Simulation summary

crystal; space group; system; theory; remark; result; measured
Ag₂Co₃Cu₂Rh; P1, no. 1; -; LDA; doubtful: it includes the strain energy of another functional's geometry; energy relative to the composition-weighted average of Co₂AgCu and Rh₂AgCu in their Cm forms -7.602 meV atom⁻¹; -
cobalt (Co); -; (0001) thin film, ~12 Å thick; LDA; -; "DOS near EF (about ±0.2 eV) 0.930 states/eV per atom; spin polarization around the Fermi energy -63.12 %; maximum local spin moment 1.712 Bohr magnetons"; -
Al₂Ti; Fm3̄m, no. 225; (111) surface plane, 14.2-Å-thick slab; PBEsol; doubtful: the cells may differ in a second way, such as a distortion that only some of them made, so their differences needn't come from the stated change; surface energy per unit area 0.4 J m⁻²; -
InGaP2; Pmn21; neutral P-on-In antisite, under -2.25% of biaxial strain in the (001) plane, 32-atom cell, from the pure elements; WC; doubtful: it includes the strain energy of another functional's geometry; E_form 2.1 eV; -
fluorite-type Al₂Cu; -; Ag incorporated on the Cu sublattice, sublattice concentration 1/8; PBE; -; DOS near EF (about ±0.4 eV) 0.274 states/eV per atom; -
AlAsBiGa; R3m, no. 160; Cd incorporated on the Ga sublattice, sublattice concentration 1/7; PBEsol; -; energy of substitution 0.5 eV; -
ordered W₀.₅Mo₀.₅N; Pmm2, no. 25; -; PBEsol; -; "DOS near EF (about ±0.2 eV) 0.517 states/eV per atom; Hill shear modulus 182.4 GPa; Young's modulus (Voigt–Reuss–Hill average) 473.4 GPa"; -
ordered Hf₀.₅Zr₀.₅As; P6̄m2, no. 187; Sb incorporated on the As sublattice (next to 3 Hf and 3 Zr), 25% Sb-doped; PBE; -; "length of lattice vector a 3.850 angstrom; c lattice constant 13.38 angstrom; mean distance between the dopant and its 6 nearest neighbours 2.894 angstrom; per-atom volume change ΔV/V0 5.722 %"; -
PbSe₂Sn; R3̄m, no. 166; -; PBEsol; -; E_f -0.5 eV/atom; -
TaSiC2; P3m1; neutral C vacancy (site 6 of 6), 36-atom cell; PBE; -; DOS near EF (about ±0.4 eV) 0.342 states/eV per atom; -
manganese sulfide (MnS); R3̄m, no. 166; neutral vacancy on the Mn sublattice, 28-atom simulation cell; r²SCAN+rVV10; doubtful: the moment doesn't fit the electron count, so bands are partly filled on this k-mesh; "net spin magnetization integrated over the cell 3.249 Bohr magnetons; maximum local spin moment 4.277 Bohr magnetons"; -
B1 indium nitride; -; (001) surface plane, 7.1-Å-thick slab; PBE; doubtful; DOS near EF (about ±0.2 eV) 0.145 states/eV per atom; -
Sr2HfZrO6; P4/mbm; neutral Hf vacancy, 40-atom cell; PBE; -; "net spin magnetization integrated over the cell 3.998 Bohr magnetons; maximum local spin moment 0.388 Bohr magnetons"; -
Ag2O; P42/nnm; Zn substituting for Ag, under -0.8% of biaxial strain in the (001) plane, 1 in 16; PET-OMat-S (machine-learned potential); doubtful: it relaxed to a cell whose proportions differ from the given one's by over 8%; energy of substitution -1.0 eV; -
silicon-I; -; -; PBE; -; length of lattice vector a 5.475 angstrom; a = 5.431 Å (crystalline)
AgAl; R3̄m, no. 166; -; PBE; -; DOS near EF (about ±0.2 eV) 0.346 states/eV per atom; -
silica (SiO₂); P2₁, no. 4; (100) surface plane, 4.4-Å-thick slab; PBEsol; -; "average distance from each atom to its closest neighbor 1.632 angstrom; geometric slab thickness excluding atomic radii 2.266 angstrom; minimum interatomic distance 1.613 angstrom"; -
Pb2Cd2SeS3; I4/mmm; -; MACE-MPA-0 (machine-learned potential); -; cell volume per atom 25 Å³/atom; -
wurtzite zinc selenide; -; Fe incorporated on the Zn sublattice, biaxial ε∥ = +2% on (0001), 5.56% Fe; PBE; -; "net spin magnetization integrated over the cell 4 Bohr magnetons; maximum local spin moment 3.286 Bohr magnetons"; -
Al₃Ga₂N₆Sc; C2/m, no. 12; -; PBEsol; -; "D_calc 5.276 g/cm³; average distance from each atom to its closest neighbor 2.036 angstrom; length of lattice vector a 5.109 angstrom; cell length b 8.865 angstrom; c lattice constant 5.140 angstrom; interaxial angle β in the conventional cell 109.1 deg"; -
Al₂AsGa₃Sb₄; Imm2, no. 44; (100) surface plane, 4.3-Å-thick slab; PET-OMAD-S (machine-learned potential); -; surface energy per unit area 0.5 J m⁻²; -
HgMgTe2; R3m; -; r2SCAN; -; cell volume per atom 35 Å³/atom; -
AlAs₂GaIn₂P₂; Fmm2, no. 42; -; r2SCAN; -; "Hill shear modulus 39.14 GPa; Young's modulus (Voigt–Reuss–Hill average) 99.25 GPa; energy relative to the composition-weighted average of InGaPAs and InAlPAs in their Pmm2 forms 1.066 meV atom⁻¹; Hill-averaged Poisson ratio 0.268; empirical Vickers hardness estimate 5.910 GPa; polycrystalline longitudinal sound velocity 5.170 km/s"; -
Hf₂N₅TiZr₂; C2/m, no. 12; neutral vacancy on the N sublattice (next to 2 Hf, 1 Ti and 3 Zr), supercell size: 30 atoms, reference: pure elements; MACE-MPA-0 (machine-learned potential); -; E_form 3.1 eV; -